First-principles data

With r2SCAN, we obtain for monoclinic (P21/c) Hf0.5Zr0.5O2 with Al on 6.25% of the cation sites and compensating vacancies on 1.56% of the O sites (clamped to the polar phase's (001) plane at +3% biaxial strain, in its own lowest orientation, one quasi-random Hf15Zr15Al2O63 cell) (remark: not checked against measurements) a shortest lattice parameter of the pseudocubic cell of 5.099 Å, a length of the middle pseudocubic axis of 5.181 Å and a long-axis lattice parameter of the pseudocubic cell of 5.418 Å.

Calculations on SiH3F on CsCl-structured RuSi(110), mixed Ru/Si termination with rev-vdW-DF2 (remark: this method missed its lab check; some starts fell apart, so it may be short-lived) yield an adsorption energy, with more negative values meaning stronger binding of -1.67 eV and an E_form (ref. HF(g), SiH4(g), H2(g)) of -2.77 eV.

With DD-r²SCAN, we obtain for the H(i)–F(O) center in zircon-type ZrSiO4 (most stable configuration of each charge state) (remark: not checked against measurements) a lowest eigenvalue of the elastic dipole tensor in charge state 0 (positive for lattice expansion) of -1.3 eV, an intermediate eigenvalue of the elastic dipole tensor in charge state 0 (positive for lattice expansion) of 2.3 eV and a maximum eigenvalue of the elastic dipole tensor P_ij for q = 0 (positive = expansive) of 10.4 eV.

Calculations on the ALD surface step RhCl(CO)2* + B* → Rh(CO)2* + BCl* on Rh(111) with 23.8 nm⁻² of preadsorbed B (slab cell with a surface area of 1.01 nm²) with r²SCAN+rVV10//rev-vdW-DF2 (remark: the same calculation in rev-vdW-DF2 missed its lab check on clean surfaces' barriers; the surface itself rearranges; an adsorbed state may be short-lived; it may split as it lands; the layer has a lower arrangement that the search missed; the barrier may be too high, as the path starts above the reactants' lowest state; the layer rearranges into a lower form than its reference; the slab's lower magnetic state isn't used) yield an E_a relative to separately adsorbed reactants of 2.08 eV.